Calculated properties

Calculations on the aqueous cleavage of the Si-H bond of Si(SiH3)(NH2)(OH)-H (a cluster model of silicon with nitrogen) by HF (microsolvated by 3 extra waters, 1 mol/L etchant, associative route, not the most favorable path found) with DLPNO-CCSD(T)/CBS//B3LYP-D4 plus ωB97M-V/SMD solvation (remark: this method missed its lab check) yield an activation free energy at 25 °C (largest rise from the reactants or any earlier minimum) of 110.9 kJ/mol.
Calculations on Y–O bond cleavage in YCl$_2$(H$_2$O)-OY(OH)$_2$(H$_2$O) (a cluster model of Y$_2$O$_3$) by HF$_2$⁻ in aqueous solution (3 extra explicit H2O, [etchant] = 1 M, incoming ligand coordinates to the metal first) with LC-ωPBE-D3(BJ)/SMD//B3LYP-D4 (remark: this method missed its lab check; the metal has fewer neighbors than in many solids, so may react far more easily than its film; the metal may hold too few waters; ωB97M-V's barriers on metals are below measured ones; forms with a further bridge, which can be much lower, were left out) yield an activation free energy at 25 °C (largest rise from the reactants or any earlier minimum) of 48.1 kJ/mol and a log10 k (Eyring, per bond, k in s⁻¹, 25 °C, 1 M etchant) of 4.4.
Calculations on the Si–N bond-breaking reaction between H$_3$PO$_4$ and Si(NH$_2$)$_2$F-NHSiH$_3$ (silicon nitride in the cluster approximation) under aqueous conditions (1 further explicit water, etchant at 1 mol/L, an alternative to the lowest path found, associative path) with r²SCAN-D4/SMD//B3LYP-D4 (remark: this method missed its lab check; ωB97M-V's Si-N barriers are far below those from measured etch rates) yield an activation free energy at 25 °C (largest rise from the reactants or any earlier minimum) of 43.1 kJ/mol.
With LC-ωPBE-D3(BJ)/SMD//B3LYP-D4, we obtain for the aqueous SiF$_3$-OSi(OH)$_2$F + HF + H$_3$O⁺ reaction (Si–O cleavage, SiO$_2$ cluster model) (associative mechanism, 3 additional explicit waters, preformed etchant complex at 1 mol/L) (remark: this method missed its lab check) an activation free energy at 25 °C (largest rise from the reactants or any earlier minimum) of 48.6 kJ/mol and a base-10 logarithm of the per-bond Eyring rate in s⁻¹ at 25 °C and a pre-associated etchant concentration of 1 mol L⁻¹ of 4.3.
With ωB97M-V/SMD//B3LYP-D4, we obtain for the aqueous cleavage of the Si-O bond of Si(OH)3-OB(OH)3⁻ (a cluster model of borosilicate glass) by HF2⁻ (3 further explicit waters, etchant at 1 mol/L, an alternative to the lowest path found, associative path) (remark: this method missed its lab check; continuum solvation is poor at so high a charge) an activation free energy at 25 °C (largest rise from the reactants or any earlier minimum) of 57.2 kJ/mol.
With PBE0-D3(BJ)/SMD//B3LYP-D4, we obtain for the aqueous cleavage of the Si-O bond of Si(OSiH3)2(SiH3)-OSiH3 (a cluster model of silicon's native oxide) by HF2⁻ (microsolvated by 3 extra waters, 1 mol/L etchant, associative route) (remark: this method missed its lab check) an activation free energy at 25 °C (largest rise from the reactants or any earlier minimum) of 61.1 kJ/mol and a log10 k (Eyring, per bond, k in s⁻¹, 25 °C, 1 M etchant) of 2.1.
With ωB97M-V/C-PCM//B3LYP-D4, we obtain for aqueous-phase Sn–O bond breaking by the HF$_2$⁻ anion in tin silicate modeled by the Sn(OH)$_3$-OSi(OH)$_3$ cluster (3 extra explicit H2O, [etchant] = 1 M, incoming ligand coordinates to the metal first) (remark: this method missed its lab check; the metal has fewer neighbors than in many solids, so may react far more easily than its film; the metal may hold too few waters; ωB97M-V's barriers on metals are below measured ones; forms with a further bridge, which can be much lower, were left out) an activation free energy at 25 °C (largest rise from the reactants or any earlier minimum) of 54.1 kJ/mol and a log10 k (Eyring, per bond, k in s⁻¹, 25 °C, 1 M etchant) of 3.3.
With r²SCAN-D4/SMD//B3LYP-D4, we obtain for HF$_2$⁻-mediated Ge–Ge scission of GeH(GeH$_3$)(SiH$_3$)-GeH$_3$ (a cluster representing SiGe) in aqueous medium (3 extra explicit H2O, [etchant] = 1 M, direct, adduct-free alternative to the lowest pathway found) (remark: this method missed its lab check; ωB97M-V's barriers for Ge and SiGe are far above those from measured etch rates) an activation free energy at 25 °C (largest rise from the reactants or any earlier minimum) of 154.3 kJ/mol.